DFT results

DFT-r2SCAN predicts that W17O47 [#10] has a computed Eg of 0.00 eV.